Computed values

With r²SCAN+rVV10, we obtain for C18H20N2S2 (P-1) a quadrupole coupling size (S) of 38.1 MHz and a highest NQR line (S) of 21.0 MHz. With r²SCAN+rVV10, we obtain for C27H41NO8S (P1) a quadrupole coupling size (S) of 33.7 MHz and a highest NQR line (S) of 17.5 MHz. With r2SCAN, we obtain for the Ba-Cu-Al compound BaCuAl2 (R3m) a quadrupole coupling size (Cu) of 15.6 MHz and a highest NQR line (Cu) of 7.79 MHz. Calculations on the Mg-Ni-Au compound Mg2NiAu (P4/mmm) with r2SCAN yield a quadrupole coupling size (Ni) of 2.44 MHz and a highest NQR line (Ni) of 1.22 MHz. Calculations on titanium sulfide (TiS2) (P63/mmc) with r²SCAN+rVV10 yield a quadrupole coupling size (S) of 2.15 MHz and a highest NQR line (S) of 1.08 MHz. With r2SCAN, we obtain for Ca2Cu4Sn3Ge (P-4m2) a quadrupole coupling size (Ge) of 40.0 MHz and a highest NQR line (Ge) of 6.66 MHz. With r2SCAN, we obtain for Cs2BaSrF6 (P21/c) a quadrupole coupling size (Ba) of 12.8 MHz, a highest NQR line (Ba) of 6.47 MHz, a field gradient Vzz (Sr) of 0.94 ×10²¹ V/m², a field gradient's asymmetry (Sr) of 0.15, a quadrupole coupling size (Sr) of 6.96 MHz and a highest NQR line (Sr) of 1.16 MHz. With r2SCAN, we obtain for hafnium aluminum boride (HfAlB4) (Immm) a quadrupole coupling size (Al) of 6.58 MHz, a highest NQR line (Al) of 1.78 MHz, a field gradient Vzz (B) of 1.12 ×10²¹ V/m², a field gradient's asymmetry (B) of 0.26, a quadrupole coupling size (B) of 1.10 MHz and a highest NQR line (B) of 0.554 MHz. With r2SCAN, we obtain for strontium platinum boride (SrPt2B) (P6222) a quadrupole coupling size (B) of 1.05 MHz and a highest NQR line (B) of 0.560 MHz. With r2SCAN, we obtain for α-KGdW2O8 a quadrupole coupling size (Gd) of 182 MHz, a highest NQR line (Gd) of 95.4 MHz, a field gradient Vzz (W) of 32.0 ×10²¹ V/m² and a field gradient's asymmetry (W) of 0.46. With r2SCAN, we obtain for Li2NbO2N (C2/c) a quadrupole coupling size (O) of 0.600 MHz, a highest NQR line (O) of 0.175 MHz, a field gradient Vzz (N) of -2.66 ×10²¹ V/m², a field gradient's asymmetry (N) of 0.27, a quadrupole coupling size (N) of 1.32 MHz and a highest NQR line (N) of 1.07 MHz. With r2SCAN, we obtain for Ca2ScAlS5 (Cmc21) a quadrupole coupling size (Al) of 5.82 MHz and a highest NQR line (Al) of 1.59 MHz. With r2SCAN, we obtain for lanthanum aluminum germanide (LaAl2Ge2) (P-3m1) a quadrupole coupling size (Al) of 1.50 MHz, a highest NQR line (Al) of 0.449 MHz, a field gradient Vzz (Ge) of -2.54 ×10²¹ V/m², a field gradient's asymmetry (Ge) of 0.00, a quadrupole coupling size (Ge) of 12.0 MHz and a highest NQR line (Ge) of 2.01 MHz. Calculations on Zr3Pd2PtAl3 (P-62m) with r2SCAN yield a quadrupole coupling size (Pd) of 223 MHz, a highest NQR line (Pd) of 66.8 MHz, a field gradient Vzz (Al) of 0.83 ×10²¹ V/m², a field gradient's asymmetry (Al) of 0.52, a quadrupole coupling size (Al) of 2.94 MHz and a highest NQR line (Al) of 0.841 MHz. With r²SCAN+U, we obtain for Ni-diopside (CaNiSi2O6) a quadrupole coupling size (Ni) of 3.42 MHz, a highest NQR line (Ni) of 1.71 MHz, a field gradient Vzz (Si) of -4.49 ×10²¹ V/m² and a field gradient's asymmetry (Si) of 0.51. Calculations on ScHfSnC (P63mc) with r2SCAN yield a quadrupole coupling size (Hf) of 842 MHz, a highest NQR line (Hf) of 180 MHz, a field gradient Vzz (Sn) of -33.3 ×10²¹ V/m², a field gradient's asymmetry (Sn) of 0.00, a field gradient Vzz (C) of 0.39 ×10²¹ V/m² and a field gradient's asymmetry (C) of 0.00.